1. Zr2CoGe2 (C2/m), (31-1) surface: r2SCAN vacuum work function 4.1 eV
2. Cs2NaVO4 (P21/m): r2SCAN+rVV10 D_calc 4.44 g/cc, ΔE vs. competing phases -38 meV atom⁻¹, cohesive energy per atom 4.80 eV atom⁻¹
3. Fe2GeO4 (Fd-3m), double counting: following, kelvin: 600: PBEsol+DMFT at 600 K, paramagnetic calculated paramagnetic-phase band gap from dynamical mean-field theory 1.8 eV, largest dynamically screened local magnetic moment along a single axis in the paramagnetic phase (DMFT) 3.86 μ_B, max. local √⟨m_z²⟩ (DMFT) 3.88 μ_B; vs expt.: Fe2GeO4 (spinel, Fd-3m): optical gap 2.3 eV (single crystal, approximate, optical absorption edge)
4. ScMgAl₂(211) slab (#123): r2SCAN+rVV10 vacuum work function 3.8 eV
5. nickeline (NiAs) (P63/mmc), (10-12) surface, no spin: r2SCAN+rVV10 specific surface energy 1.2 J/m^2
6. Zr₅Ge₃(0001) slab (#193): the study of adsorption in HSE06 (starting from r2SCAN's structures) E_ads(O) from HSE06 -3.398 eV
7. SrRh2O4 (Pmmn): r2SCAN formation energy from the elements -1.6 eV atom⁻¹
8. cubic Laves phase CaPt₂(311) slab: PBEsol vacuum work function 3.8 eV
9. Ta₂V₃Si₃(211) slab (#72): r2SCAN vacuum work function 4.4 eV
10. Rb₄AuS(001) slab (#129), slab: large: the study of adsorption in HSE06+D4 (starting from r2SCAN+rVV10's structures) CO adsorption energy (HSE06+D4) 0.02 eV
11. NaCuTe (#194): r2SCAN+rVV10 rigidity modulus 22 GPa, tensile modulus 55 GPa
12. In₂Ga₃As₃S₃ (#25): derived from HSE06, and from the study of doping limits (r2SCAN, against HSE06's band edges) width of the Fermi-level window between the doping limits 1.07 eV
13. Sc₃SiS₂(010) slab (#71): r2SCAN vacuum work function 3.3 eV
14. ScNiGa₂(170) slab (#63), without spin polarization: r2SCAN specific surface energy 1.6 J/m^2
15. Cd₅ZnO₆ (#12), H interstitial: r2SCAN (remark: may include the filling of a band) binding energy (BE) of one additional H atom -0.10 eV
16. TaNb₄B₆ (#65): r2SCAN D_calc 8.66 g/cc, ΔE vs. competing phases 14 meV atom⁻¹, cohesive energy per atom 7.27 eV atom⁻¹, Fermi-level density of states 0.26 per eV per atom
17. zinc-blende copper(I) bromide: HSE06+D3 calculated smallest direct gap 2.22 eV, calculated E_g^SOC 2.16 eV, D_calc 5.36 g/cc, ΔE vs. competing phases -85 meV atom⁻¹; vs expt.: band gap 2.91 eV (zinc blende, 300 K), band gap 3.08 eV, density 5.05 g/cm³
18. half-Heusler LiMgSb: r2SCAN D_calc 3.48 g/cc, cohesive energy per atom 2.65 eV atom⁻¹
19. ZrSnF₆(010) slab (#13): r2SCAN specific surface energy 0.1 J/m^2
20. La₂Ta₂O₇Cl₂ (#12): r2SCAN for the defects, against the other code's G0W0 band edges p-type limit of E_F − E_V(G0W0) 1.50 eV, n-type doping limit below the G0W0 CBM -0.22 eV
21. LaAg (#221): LDA formation energy from the elements -0.2 eV atom⁻¹
22. CuGeAsS(112̄0) slab (#160): RPBE ΔE_H (RPBE) 0.03 eV
23. PbS3 (P21/m), (10-1) surface: r2SCAN+rVV10 specific surface energy 0.3 J/m^2
24. yttrium oxycyanamide (#164): HSE06 cell volume per atom 14 Å3/atom